First-principles data

* indium (In) (R-3m, no. 166): GGA-PBE (remark: doubtful) density of states within about 0.4 eV of the Fermi energy 0.464 states/eV per atom